Simulation summary

crystal & space group & case & method & remark & result & measured \\
\hline
Sr3Pt4Cd7 & C2/m & (112) surface & r2SCAN & - & surface energy γ 0.74 J m-2 & - \\
FeCo$_{4}$ (100) surface & #87 & - & r2SCAN & - & work function Φ 4.31 eV & - \\
orthorhombic bismuth metasilicate & #36 & - & r2SCANh & without LO-TO splitting & maximum zone-center phonon frequency (no LO-TO splitting) 1048 cm-1 & - \\
NaLaNb$_{4}$O$_{12}$ (112) surface & #139 & - & r2SCAN+rVV10 & - & surface energy γ 1.13 J m-2 & - \\
ZnAlAsSe & #160 & carriers: electrons & HSE06 & - & smallest principal electron effective mass (HSE06) 0.14 mₑ; maximum eigenvalue of the electron effective mass tensor at the HSE06 level 0.16 mₑ; n-type DOS effective mass m$_{d}$* at the HSE06 level 0.15 mₑ; assured DOS mass m$_{d}$* for electrons from HSE06 0.15 mₑ; electron complexity factor (HSE06) 0.9; assured N$_{v}$*K* for electrons (HSE06) 0.9 & - \\
Zr$_{4}$C$_{2}$O (101) surface & #12 & - & r2SCAN & - & surface energy γ 1.91 J m-2 & - \\
Mn2SiO4 & R-3 & - & r2SCAN & - & highest magnetic moment on any atom 3.96 μ_B; magnetization 0.00 T; energy of the lowest non-ferromagnetic order relative to the ferromagnetic state -114 meV per magnetic atom & Mn2SiO4 (tephroite, Pnma): ordered moment = 2.56 μB (single crystal, for Mn, 20 K, M1 site, antiferromagnetic component, in applied magnetic field, polarized neutron diffraction) \\
CsCl-type MgRh & Pm-3m & - & linear response in r2SCAN & - & r2SCAN e-ph coupling parameter λ (incl. SOC correction, if any) 0.19 & - \\